First-principles data

LiNO2 (space group #44) / SevenNet-l3i5 (machine-learned potential) / formation enthalpy: -0.9 eV per atom [lab value: LiNO2 (phase not stated): formation enthalpy -0.9649 eV/atom (298 K)]